Simulation summary

vacuum-separated HfO2 (001) slab containing 6 cation planes and constructed from the non-centrosymmetric orthorhombic structure (space group Pca2_1), polar c axis, 1×2 cell, 2 OH⁻ on the P+ face and 2 H⁺ on the P− face, 1 Be_Hf + 1 V_O per 52 Å² cell, Be in the outermost cation layer of the P+ face
functional: one-shot HSE06 on r²SCAN+rVV10 orbitals and geometries
remark: the same calculation in r2SCAN+rVV10 missed its lab check; includes a lasting rearrangement of the host; includes a rearrangement of a face with the dopants in the middle
segregation energy from the film's middle (negative if favorable): -0.253 eV per Be

vacuum-separated Hf0.5Zr0.5O2 (001) slab containing 6 cation planes and constructed from the non-centrosymmetric orthorhombic structure (space group Pca2_1), polar along c, Hf and Zr alternating plane by plane, 1×2 supercell, 2 OH⁻ added to the positive end and 2 H⁺ added to the negative end of the polarization, 1 Be replacing Hf and 1 missing O per 53 Å² cell, dopants placed in the outermost cation layer at the negative end
functional: r²SCAN+rVV10
remark: this method missed its lab check; includes a lasting rearrangement of the host; the doped film is only metastable with the dopants in the middle; includes a rearrangement of a face with the dopants in the middle
segregation energy from the film's middle (negative if favorable): -1.971 eV per Be

slab model of the monoclinic ZrO2 (-111) surface (P21/c, free-standing, 6 cation layers), bare slab, 1 Be_Zr + 1 V_O per 44 Å² cell, Be in the topmost cation layer
functional: one-shot HSE06 on r²SCAN+rVV10 orbitals and geometries
remark: the same calculation in r2SCAN+rVV10 missed its lab check
segregation energy from the film's middle (negative if favorable): -1.952 eV per Be